First-principles data

Within r2SCAN, the IrAl Σ3 (112)[1-10] symmetric tilt grain boundary (CsCl-type structure) (boundary-normal tension at 0 K under lateral constraint, 40-site bicrystal cell (narrowest 4.2 Å across), GB-to-GB distance 12 Å) (remark: not checked against measurements) is found to have an ideal tensile strength change with respect to the single crystal strained the same way in a minimal cell of -12.0 %.
Within r2SCAN, an fcc Cu bicrystal with Σ9 (221)[1-10] symmetric tilt grain boundaries (boundary-normal tension at 0 K under lateral constraint, 40-site bicrystal cell (narrowest 2.5 Å across), GB-to-GB distance 12 Å) (remark: not checked against measurements; the boundary gave way in part first, so it may depend much on the loading steps) is found to have an ideal tensile strength change with respect to the single crystal strained the same way in a minimal cell of -39.7 %.